Computed values

crystal  system  method  remark  onset of the O K-edge absorption (where the cross-section reaches 0.25 Mb) [eV]  centroid of the O K-edge absorption (over 528 to 548 eV) [eV]  peak energy of the O K-edge absorption (1st of 4 peaks) [eV]  peak energy of the O K-edge absorption (2nd of 4 peaks) [eV]  peak energy of the O K-edge absorption (3rd of 4 peaks) [eV]  peak energy of the O K-edge absorption (4th of 4 peaks) [eV]
a-InGaZnO$_4$ model prepared by cooling at 270 K/ps  O atom (neighbours Ga at 1.84 Å (which has 4 O), Ga at 1.92 Å (4 O), In at 2.24 Å (5 O), In at 2.46 Å (6 O); 3.13 Å from the defect) at an O vacancy (charge +2; the missing O was bonded to 1 In, 1 Ga and 1 Zn; nearest metals Zn at 1.7 Å, In at 2.1 Å, Ga at 2.9 Å, Zn at 3.2 Å and Zn at 3.5 Å), broadening width 1 eV, energies corrected to reproduce the experimental peak in ZnO  r2SCAN with a full core hole  such values missed their lab check; a learned potential made the glass; includes a lasting rearrangement of the glass  532.34  538.69  534.7  537.1  540.6  545.1